cubic Laves phase NaAu2; r2SCAN; lattice parameter along the a axis: 7.849 Å; vs lab value: a = 7.79 Å (C15 (Cu2Mg type))
tetragonal YCuP2 (#129); r2SCAN; lattice parameter along the a axis: 3.716 Å; lattice parameter c: 9.770 Å
Al0.67Sc0.33N:Hf with compensating cation vacancies, layered hexagonal with the layers fixed flat, cation-site fractions 12.5% Hf and 4.17% vacant, fully relaxed Al24Sc16Hf6N48 supercell, one special quasi-random structure; LDA (remark: not checked against measurements); unit-cell edge length a: 3.467 Å; lattice constant c: 4.309 Å
Pt5ZnAs (P4/mmm); r2SCAN; lattice parameter along the a axis: 3.924 Å; lattice parameter c: 7.121 Å